HSE06+D3(BJ)//r2SCAN+rVV10 gives Al_6 adsorbed on TMS-functionalized α-cristobalite SiO₂(101) (2.4 O-TMS and 2.4 OH groups per nm²) (lowest total energy among the structures sampled, no cluster-surface reaction) (remark: the same calculation in r2SCAN+rVV10 missed its lab check; may include a change of the surface itself; an atom lies within the surface; rests on an intact structure that is metastable against reacting with the surface) an average binding energy per atom of the supported cluster, free-atom reference (positive = bound) of 2.11 eV and an E_frag (4 + 2 atoms, fragments adsorbed) of 2.84 eV.
rev-vdW-DF2 gives the Pt cluster of 6 atoms on β-Si₃N₄(101̄0) carrying 4.5 NH₂/nm² and 4.5 NH/nm² (lowest total energy among the structures sampled, no cluster-surface reaction) (remark: the same calculation in r2SCAN+rVV10 missed its lab check; a lower flat form between the capping groups may have been missed; rests on an intact structure that is metastable against reacting with the surface; the program warned about an electronic state; the flat form isn't level) an average binding energy per atom of the supported cluster, free-atom reference (positive = bound) of 4.30 eV.